Q: What does r2SCAN+rVV10 give for a shorted capacitor of wurtzite Al0.67Sc0.33N (0001) between Ir-ended IrAl(001) electrodes (8 cation planes thick, ordered alloy with zigzag chains of the rarer cation, CsCl-type IrAl strained to fit the film, abrupt single-domain model, polarized from bottom to top, with one N moved from the film's outermost layer into the electrode at the bottom interface, one per 83 Å², neutral cell, planes counted from the interface that the polarization points away from) (remark: not checked against measurements; the electrode is strained by up to 5.7%)?
A: The layer-resolved out-of-plane cation–anion polar shift (cation layer 1) is 0.41 Å, the layer-resolved out-of-plane cation–anion polar shift (cation layer 2) is 0.48 Å, the layer-resolved out-of-plane cation–anion polar shift (cation layer 3) is 0.48 Å, the layer-resolved out-of-plane cation–anion polar shift (cation layer 4) is 0.49 Å, the layer-resolved out-of-plane cation–anion polar shift (cation layer 5) is 0.49 Å and the layer-resolved out-of-plane cation–anion polar shift (cation layer 6) is 0.49 Å.

Task: estimate the r2SCAN+rVV10 result for a shorted capacitor of wurtzite Al0.67Sc0.33N (0001) between Ti-ended TiN(111) electrodes (8 cation planes thick, ordered alloy with zigzag chains of the rarer cation, rock-salt TiN strained to fit the film, abrupt single-domain model, with W in place of the metal of the electrode's first plane at its top interface, polarized away from the top interface, planes counted from the interface that the polarization points away from) (remark: not checked against measurements; the electrode is strained by up to 5.6%; an electrode reconstructed).
Answer: layer-resolved out-of-plane cation–anion polar shift (cation layer 1) 0.59 Å, layer-resolved out-of-plane cation–anion polar shift (cation layer 2) 0.52 Å, layer-resolved out-of-plane cation–anion polar shift (cation layer 3) 0.53 Å, layer-resolved out-of-plane cation–anion polar shift (cation layer 4) 0.54 Å, layer-resolved out-of-plane cation–anion polar shift (cation layer 5) 0.54 Å and layer-resolved out-of-plane cation–anion polar shift (cation layer 6) 0.54 Å

Task: estimate the r2SCAN+rVV10 result for a wurtzite-phase Ga₀.₆₇Sc₀.₃₃N (0001) layer between two grounded Si-terminated CoSi₂ (111) contacts (8 cation planes thick, ordered alloy with zigzag chains of the rarer cation, fluorite-type CoSi2 strained to fit the film, abrupt single-domain model, planes counted from the interface that the polarization points away from) (remark: not checked against measurements).
Answer: layer-resolved out-of-plane cation–anion polar shift (cation layer 1) 0.59 Å, layer-resolved out-of-plane cation–anion polar shift (cation layer 2) 0.60 Å, layer-resolved out-of-plane cation–anion polar shift (cation layer 3) 0.60 Å, layer-resolved out-of-plane cation–anion polar shift (cation layer 4) 0.60 Å, layer-resolved out-of-plane cation–anion polar shift (cation layer 5) 0.60 Å and layer-resolved out-of-plane cation–anion polar shift (cation layer 6) 0.60 Å

Q: What does r2SCAN+rVV10 give for a short-circuited capacitor of tetragonal P4mm KNbO₃(001) with Ni-terminated NiAl(001) electrodes (16 cation planes thick, ending in NbO2 below and KO above, CsCl-type NiAl strained to fit the film, abrupt single-domain model, polarized toward the top interface, reached by spontaneous reversal from the opposite polarity, planes counted from the interface that the polarization points away from) (remark: not checked against measurements)?
A: The layer-resolved out-of-plane cation–anion polar shift (cation layer 1) is 0.09 Å, the layer-resolved out-of-plane cation–anion polar shift (cation layer 2) is 0.12 Å, the layer-resolved out-of-plane cation–anion polar shift (cation layer 3) is 0.15 Å, the layer-resolved out-of-plane cation–anion polar shift (cation layer 4) is 0.10 Å, the layer-resolved out-of-plane cation–anion polar shift (cation layer 5) is 0.15 Å and the layer-resolved out-of-plane cation–anion polar shift (cation layer 6) is 0.10 Å.